{"formula": "InAl3As4", "sg": "No. 215", "case": "rhodium-for-indium substitution, chemically ordered alloy", "xc": "HSE06", "remark": "a charge may not be stable", "maximum stable charge state [e]": 2, "lowest stable charge state q [e]": -2}
{"formula": "amorphous SiO2 with 1.4 × 10¹⁴ free OH groups/cm²", "case": "etch step (*O)SiF3 + HCl(g) → *OH + SiClF3(g) (HCl breaking the last Si-O back bond; once the site has reacted with 2 HF), Si center with bond distances of 1.56, 1.57 and 1.58 Å to F and 1.59 Å to O before reaction, 1.59 Å bond cleaved, 1.45 nm² simulation cell", "xc": "HSE06-D3(BJ)//r2SCAN+rVV10", "remark": "one patch of a glass that a learned potential made; one site of one small amorphous model; the surface is metastable, as it has a lower form", "calculated initial thin-slab band gap including surface states [eV]": 6.79, "vacuum-aligned HOMO level of the starting slab [eV]": -8.91, "E_LUMO − E_vac of the slab before reaction [eV]": -2.13, "calculated thin-slab energy gap at the reaction saddle point, taking surface states into account [eV]": 6.38, "calculated thin-slab band gap including surface states after the reaction step and removal of any gaseous product [eV]": 6.77, "highest occupied orbital energy ε_HOMO of the slab relative to E_vac (post-step, any volatile product removed) [eV]": -8.55}
{"formula": "6-atom Fe cluster on CH3-covered Si(111) with full coverage of one CH3 on each top-layer Si atom", "case": "no reaction with the surface", "xc": "HSE06+D3(BJ)//r2SCAN+rVV10", "remark": "the same calculation in r2SCAN+rVV10 missed its lab check; may include a change of the surface itself; an atom lies within the surface; the lowest form lies wholly beneath the top layer; rests on an intact structure that is metastable against reacting with the surface; the program warned about an electronic state; the flat form may be barely stable, or a saddle; its magnetic state differs between methods; the flat form isn't level", "flat-lying to heaped or upright conversion energy [eV]": 0.29}
{"formula": "normal spinel magnesium aluminium oxide", "case": "phosphorus interstitial", "xc": "r²SCAN", "remark": "the spin is unsure; a lower state may be missing", "N_unpaired (q = +3)": 0.0, "N_unpaired (q = +1)": 0.0, "N_unpaired (q = 0)": 1, "N_unpaired (q = -1)": 0.0}
{"formula": "an adatom of Mg on free-standing monolayer 2H-MoSe2", "xc": "r2SCAN+rVV10", "preferred charge state when the Fermi level lies at the middle of the band gap [e]": 1}
{"formula": "intermediate minimum on the potential energy surface for the gas-phase ligand exchange TaH(CH3O)4 + BH3 → TaH2(CH3O)3 + BH2OCH3", "case": "2S+1 = 1, both reactant-side and product-side bonds present", "xc": "PBE0-D3(BJ)//ωB97X-D3(BJ)", "remark": "not checked against measurements", "enthalpy relative to the separated reactants at 298 K [kJ mol⁻¹]": -138.6}
{"formula": "InGaZnO4 (R3m) containing 1.4×10²¹ cm⁻³ of P_In defects (11.1% of In sites)", "case": "crystalline, separate Ga and Zn layers, periodic dopants (q = 0, site sym. m), undoped r2SCAN cell, w/o SOC", "xc": "r²SCAN", "remark": "not checked against measurements; another form is close in energy, and other methods may prefer it", "calculated P s gap-level centroid, E − E_VBM [eV]": 1.12, "calculated bottom of the P s level in the gap, above the valence band edge [eV]": 0.83, "calculated upper edge of the P s impurity band in the gap, above the VBM [eV]": 1.18, "f_occ of the P s in-gap level [%]": 100, "P site projection of the P s impurity level in the gap [%]": 32}
{"formula": "MgZnO2", "sg": "No. 26", "case": "silver-for-zinc substitution, chemically ordered alloy", "xc": "G₀W₀@r2SCAN + r2SCAN relaxation energies", "remark": "less sure for a partly filled d or f shell; the host's gap may be too narrow; not converged with the cell's size; not checked against measurements", "ε(0/−) − E_v [eV]": 2.08}
{"formula": "Al-terminated NiAl(100) with one Al atom in the surface plane replaced by Ni", "xc": "r2SCAN+rVV10 on rescaled rev-vdW-DF2 geometries", "remark": "the same calculation in rev-vdW-DF2 missed its lab check on pure metals", "segregation energy relative to the equivalent site 5.7 Å below the surface (negative if this site is favored) [eV]": -0.88}
{"formula": "bare Ag(111) surface", "case": "ordered monolayer of the phosphonic acid C6H7O3P (R-PO(OH)2 → RPO3H* + ½ H2, R = phenyl), Γ = 4.63 molecules nm⁻², 2/cell", "xc": "optB88-vdW on rev-vdW-DF2 geometries", "remark": "this kind of calculation missed its lab check; such changes were mostly too negative; noisy by about 0.05 eV", "ΔΦ [eV]": -0.78}
{"formula": "amorphous In-Ga-O with In:Ga = 2:1", "case": "In atom (bonded to 6 O; to 5 O without the defect; 2.65 Å from the defect) at interstitial H (charge -1; as a hydroxyl; nearest metals In at 2.5 Å, Ga at 2.6 Å, In at 2.6 Å, In at 2.7 Å and In at 3.3 Å)", "xc": "r²SCAN", "remark": "such values missed their lab check, which had only other elements; a learned potential made the glass; metals trap two of the electrons, and in HSE06 such forms are almost never as stable as charge +1", "¹¹⁵In NQCC (C_Q) [MHz]": -166, "asymmetry parameter η of the electric field gradient tensor": 0.47}
{"formula": "amorphous In-Ga-O with In:Ga = 1:2", "case": "In atom (with a share of the trapped electrons; neighbours O at 2.11, 2.32, 2.35, 2.39 and 2.44 Å; nearest metal In at 2.86 Å; 2.84 Å from the defect) at interstitial H (charge -1; as a hydroxyl; nearest metals Ga at 2.5 Å, Ga at 2.5 Å, Ga at 2.5 Å, Ga at 2.6 Å and In at 2.8 Å)", "xc": "HSE06 on r2SCAN geometries", "remark": "such values missed their lab check, which had only other elements; a learned potential made the glass; metals trap two of the electrons, and in HSE06 such forms are almost never as stable as charge +1; includes a lasting rearrangement of the glass", "¹¹⁵In NQCC (C_Q) [MHz]": -361, "asymmetry parameter η of the electric field gradient tensor": 0.38}
{"formula": "the aqueous cleavage of the Si-H bond of Si(OH)-H on an edge of a ten-atom cage cut from silicon and capped with H, as on a (100) face (a cluster model of silicon) by F⁻ with NH4⁺", "case": "3 further explicit waters, etchant at 1 mol/L, its parts already together, associative path", "xc": "ωB97M-V/SMD//B3LYP-D4", "remark": "this method missed its lab check", "electronic energy change on forming the reactant complex from the isolated reactants [kJ mol⁻¹]": -46.9, "electronic energy of the intermediate (IM, adduct) relative to the separated-reactant asymptote [kJ mol⁻¹]": -37.8, "electronic energy of TS2 (Si–H bond cleavage and H transfer) relative to separated reactants [kJ mol⁻¹]": 23.4, "relative electronic energy of the product complex (separated reactants set to zero) [kJ mol⁻¹]": -91.6}
{"formula": "reconstruction of the clean β-phase Si3N4 (0001) face, decorated with 9.3 chlorine adatoms per nm²", "case": "periodic surface cell, 1.50 nm² in area", "xc": "r2SCAN+rVV10", "remark": "a rebuilt layer, which a real surface needn't reach", "ΔE_vac vs. the unmodified surface (referenced to the potential deep in the slab) [eV]": 0.48}
{"formula": "SiO2-covered Si(111)", "case": "O atom (bonded to 2 Si at 1.62 to 1.66 Å with an angle of 135°; 3.5 Å from the defect's centre; 0.5 Å into the amorphous SiO2 from the interface) at a Si dangling bond (backed by three Si, a centre of the Pb family) (charge -1; 0.7 Å into the Si from the interface) in a stack", "xc": "r2SCAN ΔSCF on HSE06 geometries", "remark": "atoms' shifts narrowly missed their lab check; one small model of the interface", "E_B(O 1s, with defect) − E_B(O 1s, same atom without defect) [eV]": -0.47}
{"formula": "the aqueous equilibrium [Zn(NH2OH)2(H2O)4]²⁺ + NH2OH ⇌ [Zn(NH2OH)3(H2O)3]²⁺ + H2O", "case": "ligand, in any protonation state: hydroxylamine", "xc": "PBE0-D3(BJ)/SMD//B3LYP-D4 with no outer waters", "remark": "the same calculation in ωB97M-V/SMD missed its lab check; the method's mean absolute error on like measurements is 10.0 log units; a structure keeps a stray imaginary mode", "log10 of the stability constant at 25 °C": 2.0}